DFT results

formula; symmetry; case; method; surface energy [J m-2]
orthorhombic Nb3N; Pnma; (101) surface; r2SCAN; 2.51